An O atom (bonded to 2 In and 2 Zn; 3.56 Å from the defect) at interstitial H (charge -1; as a hydroxyl; nearest metals Ga at 2.5 Å, In at 2.7 Å, Zn at 3.0 Å, In at 3.4 Å and In at 3.5 Å) in amorphous InGaZnO₄ quenched at 270 K/ps was studied in DFT-r2SCAN (remark: such values missed their lab check; a learned potential made the glass; it may ionize in a larger cell; metals trap two of the electrons, and in HSE06 such forms are almost never as stable as charge +1), where its oxygen-17 quadrupolar coupling C_Q equals 2.11 MHz and its quadrupolar asymmetry equals 0.70.